Calculations on a Pd8AgZn2(100) slab (space group C2/m, No. 12) (19.6 Å thick film) with DFT-PBEsol yield a surface energy of 1.82 J/m².

Calculations on a Ba3In2O4S2(101) slab (space group I4/mmm, No. 139) (4.2 Å thick film) with DFT-r2SCAN yield a surface energy of 0.79 J/m².

With DFT-r2SCAN, we obtain for a CdZn2SeTe2(100) slab (space group I-4m2, No. 119) (10.7 Å thick film) a surface energy of 0.29 J/m².

With PET-OMat-S (machine-learned potential), we obtain for the (11-20) surface of SrCaSi4 (space group P-3m1) (7.8 Å film) a surface energy of 0.70 J/m².

With DFT-PBEsol, we obtain for a Hf3MnN(110) slab (space group Cmcm, No. 63) (12.4 Å thick film) a surface energy of 2.26 J/m².

Calculations on the (110) surface of ScZrRuGa (space group P4mm) (11.5 Å film) with DFT-HSE06 (remark: doubtful: it includes the strain energy of another functional's geometry) yield a surface energy of 1.86 J/m².

Calculations on a Ru2Co(0001) slab (space group P-3m1, No. 164) (18.9 Å thick film) with HISS (remark: doubtful: it includes the strain energy of another functional's geometry) yield a surface energy of 2.54 J/m².

Calculations on a WPt2Ni2(100) slab (space group C2/m, No. 12) (9.0 Å thick film) with BEEF-vdW (remark: doubtful: it includes the strain energy of another functional's geometry) yield a surface energy of 2.79 J/m².

With DFT-r2SCAN, we obtain for an Ag2SnS2Se(100) slab (space group Cmc21, No. 36) (12.2 Å thick film) a surface energy of 0.19 J/m².

With DFT-PBEsol, we obtain for a Ru3PtNi2(100) slab (space group Pmma, No. 51) (7.4 Å thick film) a surface energy of 2.78 J/m².

With BLYP, we obtain for a CaRhN(110) slab (space group P4/mmm, No. 123) (10.1 Å thick film) (remark: doubtful: it includes the strain energy of another functional's geometry) a surface energy of 0.60 J/m².

Calculations on a CaAg2SiSe4(100) slab (space group I222, No. 23) (7.0 Å thick film) with HISS (remark: doubtful: it includes the strain energy of another functional's geometry) yield a surface energy of 0.20 J/m².

Calculations on a Nb2RhCo(110) slab (space group P4/mmm, No. 123) (7.9 Å thick film) with r2SCAN+rVV10 yield a surface energy of 2.83 J/m².

Calculations on an Au5Ag4Ge(101) slab (space group P4/mmm, No. 123) (8.6 Å thick film) with PBEsol+D3(BJ) (remark: doubtful: it includes the strain energy of another functional's geometry) yield a surface energy of 1.94 J/m².

Calculations on a ZrTiTe3(010) slab (space group P21/m, No. 11) (9.5 Å thick film) with PET-MAD-S 1.6 (machine-learned potential) yield a surface energy of 0.62 J/m².

With DFT-PBEsol, we obtain for a TiRhAs(110) slab (space group F-43m, No. 216) (8.2 Å thick film) a surface energy of 1.93 J/m².

With DFT (LDA), we obtain for a Cd2In2O5(11-20) slab (space group R3m, No. 160) (7.1 Å thick film) (remark: doubtful: it includes the strain energy of another functional's geometry) a surface energy of 1.03 J/m².

Calculations on a BaPdZnAl(11-20) slab (space group R3m, No. 160) (6.5 Å thick film) with DFT-r2SCAN yield a surface energy of 0.76 J/m².

Calculations on a CeCuOTe(100) slab (space group P4/nmm, No. 129) (4.0 Å thick film) with DFT-HSE06 (remark: doubtful: it includes the strain energy of another functional's geometry) yield a surface energy of 0.46 J/m².

With DFT-PBEsol, we obtain for the (101) surface of Sc2BiO2 (space group I4/mmm) (3.5 Å film) a surface energy of 0.84 J/m².

Calculations on the (11-20) surface of CdZn2S3 (space group R3m) (3.9 Å film) with PET-OMAD-S (machine-learned potential) yield a surface energy of 0.35 J/m².

With r2SCAN+rVV10, we obtain for a RuIr2NiAl4(110) slab (space group P4mm, No. 99) (10.5 Å thick film) a surface energy of 2.46 J/m².

Calculations on an AgSn4(101) slab (space group P4/nbm, No. 125) (8.8 Å thick film) with DFT-r2SCAN yield a surface energy of 0.38 J/m².

Calculations on a TiNb(110) slab (space group I4/mmm, No. 139) (14.7 Å thick film) with DFT-r2SCAN yield a surface energy of 2.04 J/m².

With MACE-MPA-0 (machine-learned potential), we obtain for a WCo8(001) slab (space group I4/mmm, No. 139) (5.2 Å thick film) a surface energy of 2.79 J/m².

With DFT-PBEsol, we obtain for an AuAg(11-20) slab (space group P-6m2, No. 187) (8.6 Å thick film) a surface energy of 1.21 J/m².

With DFT-r2SCAN, we obtain for a Ti2TaNi2Al5(100) slab (space group P4/mbm, No. 127) (8.6 Å thick film) a surface energy of 1.72 J/m².

Calculations on an Al3PAs2(100) slab (space group C2, No. 5) (17.8 Å thick film) with MACE-MPA-0 (machine-learned potential) yield a surface energy of 0.74 J/m².

With DFT-PBEsol, we obtain for a RbK2I3(11-20) slab (space group P-3m1, No. 164) (12.6 Å thick film) a surface energy of 0.19 J/m².

With SevenNet-l3i5 (machine-learned potential), we obtain for a TiV4Pt5(110) slab (space group P4/mmm, No. 123) (5.7 Å thick film) a surface energy of 2.12 J/m².

Calculations on the (100) surface of Cu7Al3 (space group C2/m) (19.2 Å film) with SevenNet-l3i5 (machine-learned potential) yield a surface energy of 1.65 J/m².

With rev-vdW-DF2, we obtain for an ordered AlP0.8Sb0.2(100) slab (space group I-4, No. 82) (17.7 Å thick film) (remark: doubtful: it includes the strain energy of another functional's geometry) a surface energy of 1.47 J/m².